Calculated properties

- GePb2Si2C4Sn [P1], +0.5% uniaxial strain along [001]: r2SCAN (remark: without LO-TO splitting) highest phonon wavenumber at q = 0 (without LO–TO splitting) 729 cm^-1